compound & symmetry & theory & computed smallest valence-to-conduction band separation at the same k-point [eV] \\
\hline
AgBr$_3$Cd & P2$_1$/m & r2SCAN+rVV10 & 2.04 \\